Simulation summary

r2SCAN+U run on orthorhombic Cr2YCaO8 [F222, orthorhombic] finished: N_V (300 K) = 4.9e+20 cm^-3, VB1–VB2 splitting in the spin channel of the VBM = 2.24 eV, absolute energy difference between the majority- and minority-spin VBMs = 2.20 eV
r2SCAN+rVV10 run on C8H24Cl2CuN4O8 [P-1] finished: N_V (300 K) = 7.3e+20 cm^-3, VB1–VB2 splitting in the spin channel of the VBM = 1.33 eV, absolute energy difference between the majority- and minority-spin VBMs = 0.94 eV